Within DFT-HSE06, Rb$_{2}$MgCrF$_{6}$ (rubidium magnesium chromium fluoride) (Cmmm) is found to have a narrowing of the HSE06 gap on aligning the spins of 0.63 eV and a HSE06 gap with parallel spins of 3.63 eV.
Within DFT-HSE06, ZnGaCrO$_{4}$ (zinc gallium chromium oxide) (Imma) is found to have a narrowing of the HSE06 gap on aligning the spins of 0.20 eV and a HSE06 gap with parallel spins of 4.18 eV.